First-principles data

We ran PW6B95-D3(BJ)//ωB97X-D3(BJ) on the reactant complex of the gas-phase oxidative addition Rh(acac) + SiH2Cl2 → RhH(SiHCl2)(acac) (triplet; acac: acetylacetonate) (remark: not checked against measurements; a ground state's spin is unsure) and found that its H(298 K) − ΣH(free reactants, 298 K) is -85.0 kJ/mol. When an intermediate in the gas-phase formation of CoH(CO)3 and AlH2(CH2CHCH2) from Co(CH2CHCH2)(CO)3 and AlH3 via ligand exchange (S = 0, old bonds retained and new bonds formed, not on the reaction path) is calculated with r2SCAN-D4//ωB97X-D3(BJ) (ωB97X-V for some structures) (remark: not checked against measurements), the H(298 K) − ΣH(free reactants, 298 K) is -60.5 kJ/mol. We ran r2SCAN-D4//ωB97X-D3(BJ) on the product complex of the gas-phase abstraction IrF6 + SiCl3 → IrF5 + SiCl3F (triplet) (remark: not checked against measurements; strong spin-orbit coupling is left out) and found that its H(298 K) − ΣH(free reactants, 298 K) is -343.6 kJ/mol. We ran PBE0-D3(BJ)//ωB97X-D3(BJ) on the reactant complex of the gas-phase reaction Hf(N(CH3)2)3Cp + C6H5OH → Hf(OC6H5)(N(CH3)2)3 + CpH (singlet; second reactant: a molecular model of a phenolic hydroxyl; surface modeled: an oxidised carbon mask, or a resist) (remark: not checked against measurements) and found that its H(298 K) − ΣH(free reactants, 298 K) is -43.9 kJ/mol. We ran r2SCAN-D4//ωB97X-D3(BJ) on the reactant-side complex (gas-phase silylation, Al(CH3)2Cl + SiH2Cl2 → Al(SiHCl2)(CH3)Cl + CH4) (multiplicity = 1) (remark: not checked against measurements) and found that its H(298 K) − ΣH(free reactants, 298 K) is -30.6 kJ/mol. We ran PW6B95-D3(BJ)//ωB97X-D3(BJ) on the prereaction complex for gas-phase formation of MoH(OH)Cl4 from MoCl4 and H2O by oxidative addition (OA) (spin multiplicity 3) (remark: not checked against measurements) and found that its H(298 K) − ΣH(free reactants, 298 K) is -57.5 kJ/mol. We ran PW6B95-D3(BJ)//ωB97X-D3(BJ) (ωB97X-V for some structures) on the product complex of the gas-phase ligand exchange MoO2(acac)2 + AlH3 → MoH(O)2(acac) + AlH2(acac) (singlet; acac: acetylacetonate) (remark: not checked against measurements) and found that its H(298 K) − ΣH(free reactants, 298 K) is -220.6 kJ/mol. When the product complex of the gas-phase ligand exchange CuCl + SiH2I2 → CuI + SiH2ClI (singlet) is calculated with PBE0-D3(BJ)//ωB97X-D3(BJ) (remark: not checked against measurements), the H(298 K) − ΣH(free reactants, 298 K) is -146.3 kJ/mol.